First-principles data

DFT-r2SCAN gives the point defect Te_I in I1 Li2 O6 Y1 [R3̄, rhombohedral] (1 in 4) a lattice constant a of 5.152 Å, a lattice constant c of 15.17 Å, a mean distance from the doped site to its 6 nearest neighbours of 1.913 Å and a change in volume per atom of 0.593 %.
DFT-r2SCAN gives the point defect Pd_Pt (site 2 of 4) in Hf2 Pt9 Zn1 [P4/mmm, tetragonal] (1 in 18) a substitution energy of 0.26 eV.
DFT-PBEsol predicts that the point defect Cl_Se in Fr2 Pd1 Se2 [Immm, orthorhombic] (1 in 14) has a net spin moment of the cell of 0.994 μB and a largest spin moment on one atom of 0.206 μB.
DFT-HSE06 gives the point defect I_Se in C1 Sc5 Se4 [I4/m, tetragonal] (1 in 12) a density of states within about 0.4 eV of the Fermi level of 0.393 states/eV per atom.
r2SCAN+rVV10 predicts that Cd3Zn2Te5 [Cm] has a hole mass (harmonic mean over directions) of 0.236 m_e.
MACE-MPA-0 (machine-learned potential) predicts that Co1 Fe5 Mn2 [P3m1, trigonal] has a volume of 10.5 Å³ per atom.
DFT-r2SCAN gives a (0001) film of Au8AgZn6 (about 11 Å thick (on the ordered crystal's own axes), with Pd for the outermost Au) (remark: doubtful: the k-mesh, or the interpolation on it, may be too coarse) a work function of 4.68 eV.
DFT-r2SCAN predicts that Ge2 N3 P1 [P2₁, monoclinic] has a volume of 12.2 Å³ per atom.
DFT-PBEsol gives a (100)-oriented film of Co2 Mo1 Pt1 (about 7 Å thick) a lattice constant a of 3.651 Å, a lattice constant b of 7.545 Å, a mean distance to the nearest neighbour of 2.461 Å and a height between the outermost atoms of 5.521 Å.
r2SCAN+SOC predicts that the point defect Ge_Al in Al2 Ni3 Sr1 [P6/mmm, hexagonal] (1 in 12) has a density of states within about 0.4 eV of the Fermi level of 0.439 states/eV per atom.
vdW-DF3-opt1 predicts that Cu substituting for Pt (site 1 of 4) in RuRh4Pt7 [P-3m1] (14.3% Cu) has a density of states within about 0.4 eV of the Fermi level of 1.459 states/eV per atom.
DFT-PBEsol predicts that an ordered InP₀.₅As₀.₅(110) slab [P4/mmm, tetragonal] (5.6 Å film) has a surface energy of 0.42 J/m².
DFT-r2SCAN predicts that MnRuNiGa [F-43m] has a density of states within about 0.4 eV of the Fermi level of 0.476 states/eV per atom, a spin polarisation near the Fermi level of 69.61 % and a largest spin moment on one atom of 3.528 μB.
DFT-r2SCAN predicts that the point defect Si_Al (site 3 of 4) in Al2 Cu3 Ni1 [P3m1, trigonal] (25% Si) has a spin polarisation near the Fermi level of -16.84 % and a largest spin moment on one atom of 0.560 μB.
DFT-r2SCAN gives neutral antisite vanadium on the germanium sublattice in Cr1 Ge1 Mn1 V1 [F4̄3m, cubic] (32-atom cell) (remark: doubtful) a mean outward shift of the defect site's first shell of neighbours of -0.051 Å and a largest shift of a host atom of 0.051 Å.
DFT-PBEsol gives the point defect Ni_Co in Co1 Fe6 Pt1 [Pmmm, orthorhombic] (1 in 4) a substitution energy of 0.33 eV.
PBEsol0 predicts that Mg3NiO4 [Pm-3m] has a calculated widest gap near the Fermi level of 5.724 eV, a calculated gap between filled and empty levels of 5.724 eV and a largest spin moment on one atom of 1.667 μB.
DFT-r2SCAN predicts that the point defect Nb_Ti (site 4 of 4) in Hf1 N4 Ti5 Zr2 [Pmm2, orthorhombic] (1 in 15) has a lattice constant a of 3.136 Å, a lattice constant b of 7.381 Å, a lattice constant c of 7.147 Å, a mean distance from the doped site to its 3 nearest neighbours of 2.172 Å and a change in volume per atom of 0.336 %.
DFT-HSE06 predicts that the point defect Cl_Br in Br6 Fr2 Sc1 Tl1 [Fm3̄m, cubic] (1 in 24) has a lattice constant a of 11.72 Å, a mean distance from the doped site to its nearest neighbour of 2.468 Å and a change in volume per atom of -0.460 %.
DFT-r2SCAN predicts that Ga2 Mg1 Se3 Te1 [C2, monoclinic] has a hole mass (harmonic mean over directions) of 0.503 m_e.
DFT-r2SCAN predicts that Hf2TiNbN4 [I-4m2] has a density of states within about 0.4 eV of the Fermi level of 0.419 states/eV per atom.
DFT-r2SCAN gives Al8 Co3 Cu2 [Cmmm, orthorhombic] a volume of 14.1 Å³ per atom.
DFT-PBEsol predicts that lutetium monosilicide [P2₁/m, monoclinic] has a density of states within about 0.4 eV of the Fermi level of 0.465 states/eV per atom, a shear modulus (Hill average) of 73.38 GPa, a Young's modulus (Hill average) of 178.1 GPa, a Poisson's ratio (Hill average) of 0.213, a longitudinal speed of sound in a polycrystal of 4.808 km/s and a transverse speed of sound in a polycrystal of 2.902 km/s.
DFT-r2SCAN predicts that the neutral point defect In_Pd (next to 4 In and 8 Pd) in Au1 In2 Pd5 [I4/mmm, tetragonal] (32-atom cell) has a mean outward shift of the defect site's first shell of neighbours of 0.025 Å and a largest shift of a host atom of 0.157 Å.